Crystal & Case & Functional & Remark & Result \\
\hline
hydroxylated monoclinic HfO2(-111), with 2.3 terminal OH and 2.3 bridging OH per nm² & surface Hf atom (bonded to 6 O, and to F of the adsorbate; 1.6 Å below the adsorbate-free surface's top heavy atom; one of 2 alike) beside intact adsorbed HfF4, coverage 0.76 per nm² & r2SCAN+rVV10 & - & smallest bonded Hf–O distance 2.01 Å; longest Hf–O bond length 2.28 Å; distance from surface Hf to the bonded F atom of the adsorbate 2.13 Å \\
α-cristobalite SiO2(101) surface with 4.9 single silanol groups per nm² & Hf atom (in Cl3H2HfO3Ti; bonded to 3 O, and to 2 O of the surface) of the adsorbed product of the step Hf-O-H* + TiCl4 → Hf-O-TiCl3* + HCl (earlier: HfCl4 binds at O-H and loses Cl as HCl, then H2O replaces the grafted group's Cl with OH, releasing HCl (three times)), 0.61 nm⁻² coverage & r2SCAN+rVV10 & the product may have lower forms & smallest bonded Hf–O distance 1.95 Å; longest Hf–O bond length 2.04 Å; d_min(Hf_ads–O_surf) 1.92 Å; d_max(Hf–O_surf) 2.26 Å; perpendicular height above the outermost heavy atom of the adsorbate-free substrate 1.1 Å \\